Task: estimate the r2SCAN result for Rh on the Zr site (RhZr) in ordered Hf0.5Zr0.5O2 [P2_1] (alloy with an ordered atomic arrangement).
Answer: minimum Rh–O interatomic distance in charge state +2 1.88 Å, off-center displacement of Rh (charge state +2) 0.33 Å, minimum Rh–O interatomic distance in charge state -1 2.02 Å, off-center displacement of Rh (charge state -1) 0.36 Å, minimum Rh–O interatomic distance in charge state -2 2.07 Å and off-center displacement of Rh (charge state -2) 0.36 Å

Q: What does r2SCAN give for Rh on Zr's site in ZrSiO4 [I41/amd]?
A: The minimum Rh–O interatomic distance in charge state +2 is 2.00 Å, the off-center displacement of Rh (charge state +2) is 0.31 Å, the minimum Rh–O interatomic distance in charge state +1 is 2.00 Å, the off-center displacement of Rh (charge state +1) is 0.34 Å, the minimum Rh–O interatomic distance in charge state 0 is 1.97 Å and the off-center displacement of Rh (charge state 0) is 0.47 Å.

Q: What does HSE06 give for Rh on Li's site in ferroelectric LiNbO3 [R3c] (remark: this charge state isn't settled)?
A: The minimum Rh–O interatomic distance in charge state -2 is 2.01 Å and the off-center displacement of Rh (charge state -2) is 0.97 Å.